Calculated properties

insertion reaction GeH4 + SiCl2 → GeH3SiHCl2 in the gas phase
functional: transition-state theory with Eckart tunneling on r²SCAN-D4//ωB97X-D3(BJ)
remark: the same calculation in ωB97M-V missed its lab check on rates; may be far slower at low pressure
log10 of the bimolecular rate constant in cm³/(molecule·s) at 100 °C (high-pressure limit): -22.1
log10 of the bimolecular rate constant in cm³/(molecule·s) at 200 °C (high-pressure limit): -20.1
log10 of the bimolecular rate constant in cm³/(molecule·s) at 300 °C (high-pressure limit): -18.8
log10 of the bimolecular rate constant in cm³/(molecule·s) at 400 °C (high-pressure limit): -17.9

gas-phase metathesis of Rh(CH2CHCH2)3 with SiH3N(CH3)2 yielding Rh(CH2CHCH2)2(N(CH3)2) and SiH3CH2CHCH2
functional: transition-state theory with Eckart tunneling on ωB97M-V//ωB97X-D3(BJ)
remark: not checked against measurements
log10 of the bimolecular rate constant in cm³/(molecule·s) at 100 °C (high-pressure limit): -35.2
log10 of the bimolecular rate constant in cm³/(molecule·s) at 200 °C (high-pressure limit): -31.4
log10 of the bimolecular rate constant in cm³/(molecule·s) at 300 °C (high-pressure limit): -29.0
log10 of the bimolecular rate constant in cm³/(molecule·s) at 400 °C (high-pressure limit): -27.2